At the BEEF-vdW level, La₂Ni₄AsPN₂ in Amm2, #38 (remark: doubtful: it includes the strain energy of another functional's geometry) shows an alloy formation enthalpy from the Cmcm parent compounds LaNi₂AsN and LaNi₂PN of -0.233 meV/atom.